Computed values

crystal & space group & functional & average volume per atom [A^3/atom] \\
\hline
HfTiSi₂O₈ & I4̄m2, no. 119 & DFT (PBE) & 10.6 \\